Within DFT-LDA, PtTaS4 in P2/m, no. 10 is found to have a computed band gap of 0.00 eV. CoAs3O9 in Cc was studied in r2SCAN meta-GGA, where its net magnetic moment μ equals 0.00 μ_B/atom.